Computed values

reaction Si2H5Cl(g) + e⁻ → Si2H5⁺(g) + Cl(g) + 2e⁻, parent molecule: chlorodisilane by B2GP-PLYP-D3(BJ)//ωB97X-D3(BJ) (remark: not checked against measurements) => 0 K thermochemical threshold energy 12.01 eV
the gas-phase dissociative ionization e⁻ + MoF3Cl → MoF2Cl⁺ + F + 2 e⁻ by ωB97M-V//ωB97X-D3(BJ) (remark: not checked against measurements) => 0 K thermochemical threshold energy 13.82 eV
gas-phase DEA channel Ru(CO)2(PF3) + e⁻ → Ru(CO)2⁻ + PF3 by PBE0-D3(BJ)//ωB97X-D3(BJ) (remark: not checked against measurements) => 0 K thermochemical threshold energy 0.27 eV
gas-phase ion-pair formation e⁻ + GaCl(OiPr) → Ga(OiPr)⁺ + Cl⁻ + e⁻ by CCSD(T)//ωB97X-D3(BJ) (remark: not checked against measurements) => 0 K thermochemical threshold energy 7.54 eV